Computed values

Calculations on WSn2Se6 in P-6m2, hexagonal with r²SCAN+rVV10 yield a ΔEf of -0.2 eV per atom.

Calculations on NiMn2S4 in C2/m with PET-OMat-S (machine-learned potential) (remark: not the ground state) yield a V/N of 14 Å³ per atom.